Computed values

Crystal; Space group; Functional; Average volume per atom [Å3/atom]
HfZr2O6; I41/amd; r2SCAN meta-GGA; 14.2
Mn2PdBi2; Imm2; r2SCAN+rVV10; 22.4
CrF7Re; C222_1, no. 20; r2SCAN+U+rVV10; 11.8
Hg2OS; P1, no. 1; r2SCAN+rVV10; 20.8
Au3Mn2Si; P2_1/m, no. 11; r2SCAN meta-GGA; 17.5
Ga(HF2)F2; Cc; r2SCAN+rVV10; 9.9
Ge2SeS; Pnma; rev-vdW-DF2; 21.8
MoO4Sb; P-42_1m, no. 113; r2SCAN+U; 12.0
C21N; P-1, no. 2; r2SCAN meta-GGA; 9.1
FeReF7; C2/c; r2SCAN+U+rVV10; 14.9
Al2CaMnO6; P2_1/c, no. 14; r2SCAN+U; 9.8
Cr2Si; P31m; r2SCAN meta-GGA; 12.8
Nb2O9V4; Cc, no. 9; HSE06 hybrid DFT; 10.8
Cr8O16Rb; P4/n, no. 85; r2SCAN meta-GGA; 11.2
C2Cr4NNb; R-3m, no. 166; r2SCAN meta-GGA; 11.1
Cu2O4Ti; P-1, no. 2; r2SCAN meta-GGA; 10.5